First-principles data

methylated amorphous SiO2 with 2.8 Si-CH3/nm² and 1.4 OH/nm² (model of SiOCH), (diethylamino)trimethylsilane adsorbed, 1.45 nm² cell by transition-state theory on optB88-vdW//r2SCAN+rVV10 (remark: not checked against measurements; one patch of a glass that a learned potential made; the slab may have a lower form) => activation energy for molecular desorption from the Arrhenius equation at 250 °C 0.95 eV, log10 of the molecular desorption rate constant in s⁻¹ at 150 °C 7.4, log10 of the molecular desorption rate constant in s⁻¹ at 250 °C 9.6, log10 of the molecular desorption rate constant in s⁻¹ at 350 °C 11.1, log10 of the molecular desorption rate constant in s⁻¹ at 450 °C 12.1
bare tungsten(110), MoF6 adsorbed on a full inhibitor layer of pyridine (bound by pyridine → C5H4N* + ½ H2; 4.7 per nm²), 1.48 nm² cell by transition-state theory on optB88-vdW//r2SCAN+rVV10 (remark: not checked against measurements; each molecule is taken to wait as the bound ion; the adsorbed precursor is ionized, so this holds only at about one per cell; with estimated vibrations) => activation energy for molecular desorption from the Arrhenius equation at 400 °C 1.88 eV, log10 of the molecular desorption rate constant in s⁻¹ at 250 °C -2.8, log10 of the molecular desorption rate constant in s⁻¹ at 400 °C 1.2, log10 of the molecular desorption rate constant in s⁻¹ at 550 °C 3.8
a-TiO2 with a surface OH coverage of 4.1 per nm², MoCl5 adsorbed on a full inhibitor layer of butylphosphonic acid (bound by BuPO3H2 + OH* → PC4H10O3* + H2O; 3.4 per nm²), less one molecule per cell,, 1.46 nm² cell by transition-state theory on HSE06-D3(BJ)//r2SCAN+rVV10 (remark: not checked against measurements; one patch of a glass that a learned potential made; the reference layer relaxed to a lower form; with estimated vibrations) => activation energy for molecular desorption from the Arrhenius equation at 400 °C 1.22 eV, log10 of the molecular desorption rate constant in s⁻¹ at 250 °C 6.8, log10 of the molecular desorption rate constant in s⁻¹ at 400 °C 9.4, log10 of the molecular desorption rate constant in s⁻¹ at 550 °C 11.1
a-Al2O3 with a surface OH coverage of 7.2 per nm², ethanol adsorbed, 1.11 nm² cell by transition-state theory on r2SCAN+rVV10 (remark: not checked against measurements; one patch of a glass that a learned potential made; the slab has a lower form) => activation energy for molecular desorption from the Arrhenius equation at 250 °C 1.05 eV, lg(A/s⁻¹) for desorption of the undissociated molecule, T = 250 °C 17.2, log10 of the molecular desorption rate constant in s⁻¹ at 150 °C 4.7, log10 of the molecular desorption rate constant in s⁻¹ at 250 °C 7.1, log10 of the molecular desorption rate constant in s⁻¹ at 350 °C 8.7, log10 of the molecular desorption rate constant in s⁻¹ at 450 °C 9.9
a-HfO2 with a surface OH coverage of 6.7 per nm², HfI4 adsorbed on a full inhibitor layer of acetylacetone (enol) (bound by Hacac + OH* → C5H7O2* + H2O; 3.3 per nm²), less one molecule per cell,, 1.19 nm² cell by transition-state theory on optB88-vdW//r2SCAN+rVV10 (remark: not checked against measurements; one patch of a glass that a learned potential made; with estimated vibrations) => activation energy for molecular desorption from the Arrhenius equation at 250 °C 1.32 eV, log10 of the molecular desorption rate constant in s⁻¹ at 150 °C 2.8, log10 of the molecular desorption rate constant in s⁻¹ at 250 °C 5.8, log10 of the molecular desorption rate constant in s⁻¹ at 350 °C 7.8
a-Si3N4 with 4.3 NH2/nm² and 4.3 NH/nm², isopropanol adsorbed, 1.16 nm² cell by transition-state theory on optB88-vdW//r2SCAN+rVV10 (remark: not checked against measurements; one patch of a glass that a learned potential made; the slab has a lower form) => activation energy for molecular desorption from the Arrhenius equation at 250 °C 0.85 eV, log10 of the molecular desorption rate constant in s⁻¹ at 150 °C 6.8, log10 of the molecular desorption rate constant in s⁻¹ at 250 °C 8.7, log10 of the molecular desorption rate constant in s⁻¹ at 350 °C 10.0, log10 of the molecular desorption rate constant in s⁻¹ at 450 °C 10.9
bare ruthenium(0001), tetrakis(ethylmethylamido)hafnium adsorbed on a full inhibitor layer of aniline (bound by aniline → C6H6N* + ½ H2; 1.9 per nm²), less one molecule per cell,, 1.57 nm² cell by transition-state theory on rev-vdW-DF2//r2SCAN+rVV10 (remark: not checked against measurements; with estimated vibrations) => activation energy for molecular desorption from the Arrhenius equation at 250 °C 2.45 eV, log10 of the molecular desorption rate constant in s⁻¹ at 150 °C -5.4, log10 of the molecular desorption rate constant in s⁻¹ at 250 °C 0.2, log10 of the molecular desorption rate constant in s⁻¹ at 350 °C 4.0
TiN(111) capped by 1 ML O in the next-layer N positions, with one in three O bearing H, MoF6 adsorbed, 0.93 nm² cell by transition-state theory on rev-vdW-DF2//r2SCAN+rVV10 (remark: not checked against measurements; includes a rearrangement of the surface) => activation energy for molecular desorption from the Arrhenius equation at 250 °C 1.36 eV, log10 of the molecular desorption rate constant in s⁻¹ at 150 °C 0.3, log10 of the molecular desorption rate constant in s⁻¹ at 250 °C 3.4, log10 of the molecular desorption rate constant in s⁻¹ at 350 °C 5.5, log10 of the molecular desorption rate constant in s⁻¹ at 450 °C 6.9